[r2SCAN molecular dynamics] reconstructed β-Si3N4(0001) surface, free of adsorbates, one impact of a neutral 50 eV Ar atom, at 55° polar incidence onto a 0 K slab, trajectory passing 0.82 Å from N 0.5 Å below the top and 1.53 Å from Si 1.9 Å below the top, depths measured from the host's highest atom, positive downward, negative above (remark: one trajectory, not a mean): kinetic energy of the projectile at t = 25.9 fs = 48.49 eV, kinetic energy of the projectile at t = 30.2 fs = 43.76 eV, kinetic energy of the projectile at t = 42.1 fs = 11.40 eV, kinetic energy of the projectile at t = 43.4 fs = 8.47 eV, kinetic energy of the projectile at t = 56.7 fs = 3.35 eV, kinetic energy of the projectile at t = 87.2 fs = 4.29 eV
[r2SCAN molecular dynamics] clean (100) surface of TiN, one impact of a neutral 25 eV Xe atom, at normal incidence, trajectory 1.08 Å from the outermost N and 1.12 Å from Ti lying 0.2 Å below the top, 0 K substrate, depths referenced to the uppermost host atom, positive downward, negative above it (remark: one trajectory, not a mean): kinetic energy of the projectile at t = 60.6 fs = 6.45 eV, kinetic energy of the projectile at t = 102.7 fs = 0.05 eV, kinetic energy of the projectile at t = 175.7 fs = 4.76 eV, kinetic energy of the projectile at t = 198.1 fs = 7.20 eV, kinetic energy of the projectile at t = 216.1 fs = 8.86 eV, kinetic energy of the projectile at t = 250.6 fs = 10.02 eV